First-principles data

compound & system & method & remark & result \\
\hline
amorphous InGaZnO4 with 6.9 OH per nm² & band of the O-H stretch of OH bonded to two Zn (one mode per cell) at the reacting site after the step O-H* + O-SiH2(NEt2)* → (O)2SiH2* + HNEt2 (earlier: SiH2(NEt2)2 binds at O-H and loses NEt2 as HNEt2), 1.2 nm² cell & r2SCAN+rVV10 & one small patch, and a learned potential made the glass; the product may have lower forms & d$_{avg}$ of the bonds involved in the stretching mode 0.964 Å; Cartesian IFC between the bonded atoms in the bond direction 49.0 eV/Å² \\
a-ZnSnO$_3$ & reaction Sn-O + NH3 → Sn-NH2 + H-O of one molecule with one Sn-O bond, at one 2.03 Å bond picked as typical, with the attacked Sn bonded to 6 O, and the leaving O to 1 Zn and 2 Sn at angles of 106° and 128° to the bond, before the molecule comes & r2SCAN+rVV10 & a learned potential made the glass & net Bader charge of the tin atom under attack 2.54 e; partial charge (Bader) on the leaving O -1.28 e \\
the aqueous cleavage of the Ge-Ge bond of Ge(GeH3)(OH)2-GeH3 (a cluster model of germanium) by water & 4 further explicit waters, in pure water, associative path & ωB97M-V/SMD//B3LYP-D4 & this method missed its lab check & electronic energy change from the isolated reactants to the product complex -44.8 kJ mol⁻¹ \\
HfO$_2$(-111) (monoclinic, clean surface) & one impact of a neutral 25 eV C atom, incidence ⊥ surface, O 0.80 Å off the incident axis at depth 1.2 Å, Hf 1.59 Å off it at depth 1.2 Å, slab T = 0 K, depth from the top host atom (+ below, − above) & r2SCAN molecular dynamics & the total energy wasn't well conserved; one trajectory, not a mean & kinetic energy (KE) of the bombarding particle after 17.5 fs 13.36 eV; kinetic energy (KE) of the bombarding particle after 20.3 fs 11.47 eV; kinetic energy (KE) of the bombarding particle after 38.9 fs 5.50 eV; kinetic energy (KE) of the bombarding particle after 73 fs 2.19 eV; kinetic energy (KE) of the bombarding particle after 109 fs 1.92 eV; kinetic energy (KE) of the bombarding particle after 203.5 fs 0.34 eV \\
the gas-phase protolysis Pt(CH3)3Cp + HBr → Pt(CH3)2CpBr + CH4 & - & PBE0-D3(BJ)//ωB97X-D3(BJ) & the same calculation in ωB97M-V missed its lab check on transition metals' reaction enthalpies & Δ$_r$H(298 K) -97.3 kJ mol⁻¹ \\
the aqueous reaction H2O2 + In(NH2)2(NH3)(NHIn(NH2)2(NH3)) → In(NH2)2(NH3)(OOH) + In(NH2)3(NH3) & undissociated molecules at 1 mol/L in pure water, no explicit solvent & LC-ωPBE-D3(BJ)/SMD//B3LYP-D4 & checked against only a few measurements & change in Gibbs energy on reaction at 25 °C -18.8 kJ mol⁻¹ \\
adsorbate-free Ir(111) surface & ordered monolayer of the carboxylic acid C7H6O2 (R-COOH → RCOO* + ½ H2, R = phenyl), molecular coverage 3.93 nm⁻², 2 per periodic cell & r2SCAN+rVV10 on rev-vdW-DF2 geometries & not checked against measurements; a thicker slab probably binds a little more strongly & grafting energy per molecule from the vapour onto the ungrafted surface (favourable when negative) -1.36 eV \\
gas-phase reaction Ta(OH)I$_4$ + H$_2$O → Ta(OH)$_2$I$_3$ + HI & - & r2SCAN-D4//ωB97X-D3(BJ) & the same calculation in ωB97M-V missed its lab check on transition metals' reaction enthalpies & Δ$_r$H(298 K) -35.0 kJ mol⁻¹ \\
hydroxylated m-ZrO$_2$(001) surface with 7.5 nm⁻² of bridging OH & reaction O-TiCl3* + H2O → O-TiCl2(OH)* + HCl (co-reactant's ligand exchange; following O-H* + TiCl4 → O-TiCl3* + HCl; the grafted Ti is bonded to two O and one OH of the surface), in-plane supercell area of 1.07 nm² & RPBE//r2SCAN+rVV10 & not checked against measurements & pre-reaction adsorption energy (negative = energetically favorable) -0.49 eV; reaction energy with reactants and products at infinite separation 0.52 eV; overall reaction energy at the most favourable site found (isolated reactants → isolated products) -0.03 eV; ΔE$_{rxn}$ from separated reactants to products still adsorbed on the surface 0.54 eV; desorption energy of the gas-phase product -0.02 eV \\
the gas-phase protolysis Ir(cod)Cp + HCl → Ir(cod)Cl + CpH & cod: 1,5-cyclooctadiene & ωB97X-D3(BJ) & - & ΔS$_r$(T = 298 K, P = 1 bar) 45.4 J/(mol K); ΔZPE_rxn 7.1 kJ mol⁻¹ \\
clean (110) surface of GaAs & surface As atom (bonded to 3 Ga, and to C of the adsorbate; 0.5 Å below the adsorbate-free surface's top heavy atom) beside intact adsorbed hexafluorobutadiene, at a coverage of 0.74/nm² & r2SCAN ΔSCF on r2SCAN+rVV10 geometries & its lab check passed, but had no case like this; its calibration, in a metal, may not carry over & As 3d5/2 core ionization energy (relative to the vacuum level of the surface with no adsorbate, calibrated using one experimental peak) 46.44 eV \\
the aqueous cleavage of the Si-O bond of Si(OH)3-OB(OH)3⁻ (a cluster model of borosilicate glass) by HF2⁻ with NH4⁺ & 3 further explicit waters, etchant at 1 mol/L, its parts already together, associative path & ωB97M-V/SMD//B3LYP-D4 & this method missed its lab check; in ωB97M-V/SMD it lies below a neighboring minimum, so is no barrier from that side & G$_{rel}$ of the 3rd TS (Si-O bond-breaking step, T = 25 °C, zero at isolated reactants) 14.3 kJ mol⁻¹ \\
single Ta adatom at a square-microfacet (A-type) step on the Cu(111) surface & - & transition-state theory on PBEsol with r2SCAN+rVV10's prefactor & the same calculation in r2SCAN+rVV10 missed its lab check on barriers; the adatom is metastable, as it's lower once it enters or rearranges the surface; functionals disagree on its spin; only a scale, as the barrier is under 3 kT & on-terrace surface-diffusion hopping rate per path at 100 °C 1.1e+11 s⁻¹; on-terrace surface-diffusion hopping rate per path at 250 °C 2.4e+11 s⁻¹; on-terrace surface-diffusion hopping rate per path at 400 °C 3.6e+11 s⁻¹ \\
a-InGaZnO (In:Ga:Zn = 10:1:1) & In atom (bonded to 5 O; 3.12 Å from the defect) at interstitial H (charge -1; as H on metal; nearest metals Zn at 1.9 Å, Ga at 2.0 Å, In at 2.1 Å, In at 3.1 Å and In at 3.1 Å) & LAK on r2SCAN geometries & such values missed their lab check, which had only other elements; a learned potential made the glass; usually not the lowest form at this charge & C_Q(¹¹⁵In) 282 MHz \\
AlH$_2$Br on aluminum-terminated D0₂₃-structured ZrAl$_3$(110) & - & detailed balance with unit sticking on r2SCAN+rVV10//rev-vdW-DF2 & the same calculation in rev-vdW-DF2 missed its lab check on binding energies & log10(k$_{des}$/s⁻¹) at 200 °C -8.2; log10(k$_{des}$/s⁻¹) at 300 °C -3.8; log10(k$_{des}$/s⁻¹) at 400 °C -0.7 \\
PH$_3$ on clean TiC(100) & coverage 0.82 × 10¹⁴ cm⁻², molecular state & vdW-DF2 & the same calculation in r2SCAN+rVV10 missed its lab check; at best metastable, as a reacted form is lower in r2SCAN+rVV10 & adsorption energy (negative if bound) -0.50 eV \\
SiHCl$_3$* → SiHCl$_2$* + Cl* on Si-terminated tetragonal WSi$_2$(112) with 8.0 Cl/nm² preadsorbed & in-plane cell area 1.24 nm² & rev-vdW-DF2 & this method missed its lab check on clean surfaces' barriers; the surface itself rearranges; the layer rearranges into a lower form than its reference; the layer has a lower arrangement that the search missed; counts from the reactant's rearranged layer; the top may be too high, as its layer is in a higher form than the reactant's; may include a further rebuilding of the surface & reaction barrier measured from the adsorbed reactant 3.68 eV \\
bare (110) surface of NiAl & ordered monolayer of the thiol C2H6S (R-SH → RS* + ½ H2, R = ethyl), molecular coverage 4.33 nm⁻², 1 per periodic cell & r2SCAN+rVV10 on rev-vdW-DF2 geometries & this kind of calculation missed its lab check; such changes were mostly too negative & work function change upon coating -1.33 eV \\
amorphous Al$_2$O$_3$ surface with OH at an areal density of 7.2 nm⁻² & N atom (in C16H41HfN4; bonded to 2 C and Hf; one of 3 alike) of reacted Hf(NEt2)4 (turned into C16H41HfN4 (with H from the slab, on O)), at a coverage of 0.45/nm² & PBEsol ΔSCF on r2SCAN+rVV10 geometries & its lab check passed, but had no case like this; one small patch, and a learned potential made the glass; the surface is metastable, as it has a lower form; other products may be lower & N 1s core ionization energy (relative to the vacuum level of the surface with no adsorbate, calibrated using one experimental peak) 402.41 eV \\
one Sc atom on free-standing pristine monolayer 1T-HfSe2 & - & rev-vdW-DF2 on r2SCAN+rVV10 geometries & not checked against measurements & through-plane migration barrier across the sheet from the landing site 2.30 eV \\
In-substituted ZnTe (F-43m, Zn-site dopant fraction 6.25%, dopant concentration 1.1×10²¹ cm⁻³) & periodic impurities in the neutral charge state, lattice vectors from r2SCAN+rVV10 before doping & r2SCAN & not checked against measurements & mean linear eigenstrain of the cell 0.823 %; (Δa/a)/N$_{dopant}$ 7.40 Å^3; calculated ΔE$_g$ from dopant-induced strain only -0.127 eV \\
the gas-phase dissociative electron attachment e⁻ + MnCp(CO)(SMe2) → Mn(CO)(SMe2)⁻ (rearranged) + Cp & - & ωB97M-V//ωB97X-D3(BJ) & not checked against measurements; spin-contaminated & thermodynamic threshold (T = 0 K) 0.52 eV \\
an O vacancy with added 2 F near the interface of amorphous HfO2 on amorphous SiO2 (model 2) & 1.0 Å into the amorphous HfO2 from interface 1 & HSE06 & one site in one model & integrated spin density in charge state 0 0.00 μ_B \\
amorphous InZnO_x (In/Zn = 1/2) & O atom (neighbours In at 2.10 Å (which has 6 O), In at 2.16 Å (5 O), In at 2.17 Å (6 O); 3.9 Å from the defect) at an O vacancy holding one H (charge -1; as H on metal; the missing O was bonded to 1 In and 3 Zn; nearest metals Zn at 1.9 Å, Zn at 2.1 Å, In at 2.3 Å, Zn at 2.4 Å and Zn at 2.8 Å) & HSE06 on r2SCAN geometries & such values missed their lab check; a learned potential made the glass; it may ionize in a larger cell; metals trap two of the electrons, and in HSE06 such forms are almost never as stable as charge +1; the sign means little, as η is near 1 & ¹⁷O C_Q -3.77 MHz; electric-field-gradient (EFG) asymmetry η 0.95 \\
a-InGaZnO (In:Ga:Zn = 3:2:1) & Ga atom (bonded to 5 O at 1.84 to 2.27 Å), quenched structure 4, no defects & LAK on r2SCAN geometries & such values missed their lab check; a learned potential made the glass & ⁷¹Ga quadrupolar coupling constant C_Q 16.6 MHz \\
zb-GaN with 18.8% of the cations replaced by Mg and 6.25% of the N sites left vacant for charge compensation & unstressed, disorder represented by a single Ga$_{39}$Mg$_9$N$_{45}$ quasirandom cell & LDA & not checked against measurements & cell parameter a 4.521 Å \\
cleavage of the Si–O bond in the Ti silicate model cluster SiF$_3$-OTi(OH)$_3$ by aqueous OH⁻ & 3 extra explicit H2O, [etchant] = 1 M, associative pathway & ωB97M-V/SMD//B3LYP-D4 & this method missed its lab check; the metal has fewer neighbors than in many solids, so may react far more easily than its film; the metal may hold too few waters; forms with a further bridge, which can be much lower, were left out & maximum Gibbs energy rise from the reactants or any minimum to a later transition state at 25 °C 51.2 kJ mol⁻¹; lg(k/s⁻¹) per bond from Eyring theory at 25 °C and c(etchant) = 1 mol/L 3.8 \\
aluminum nitride (AlN) & Hf-Sc pair (Hf$_{Al}$–Sc$_{Al}$), most favourable atomic arrangement for each defect charge & r2SCAN & not checked against measurements & lowest principal elastic dipole moment at charge +1 and E$_F$ = E$_v$ (positive sign: defect expands the lattice) 18.2 eV; intermediate principal double-force moment of the defect (elastic dipole, positive = expansive), charge +1, Fermi level at the top of the valence band 19.7 eV; largest eigenvalue of the defect force-dipole tensor at charge +1, with the Fermi level at the valence band edge (positive when the defect expands the lattice) 20.5 eV \\
a-InGaZnO (In:Ga:Zn = 2:1:1) & O atom (neighbours Ga at 1.83 Å (which has 4 O), Zn at 1.90 Å (4 O), In at 2.11 Å (6 O)), quenched sample no. 7, free of defects, convolved with a 1 eV broadening function, energies calibrated on the observed peak of ZnO & r2SCAN with half a core hole & such values missed their lab check; a learned potential made the glass & oxygen K-edge photoabsorption onset (defined by σ reaching 0.25 Mb) 532.20 eV; O K-edge XAS centroid (528–548 eV) 539.15 eV; energy of the sole O K-edge XANES peak 538.4 eV \\
4H-SiC(0001) with one Si–H bond at every outermost Si atom & band of the rock of CH3 bonded to Si (the 3rd highest in wavenumber of 3 such; one mode per cell) at the reacting site after the step Si-H* + SiMe3(NMe2) → Si-SiMe3* + HNMe2, in-plane cell area of 1.0 nm² & r2SCAN+rVV10 & not checked against measurements; the product may have lower forms & IR band intensity per simulation cell (electric field along the surface normal) 0.1 km/mol \\
adsorbate-free Ti(0001) surface & ordered monolayer of the carboxylic acid C9H18O2 (R-COOH → RCOO* + ½ H2, R = octyl), molecular coverage 4.49 nm⁻², 1 per periodic cell & optB88-vdW on rev-vdW-DF2 geometries & not checked against measurements; r2SCAN+rVV10's magnetism here may be an artefact; a carboxylate has bent over, and binds through its carbon too; without spin, though the layer may be magnetic & grafting energy per molecule from the vapour onto the ungrafted surface (favourable when negative) -5.87 eV \\
one F atom on free-standing monolayer h-BN with a 21.8° tilt boundary of pentagons and heptagons, with B-B bonds & the relaxed defect's two sides differ, and one is called the upper, where it lands from below & rev-vdW-DF2 on r2SCAN+rVV10 geometries & - & net spin magnetic moment μ$_s$ 1 μ_B \\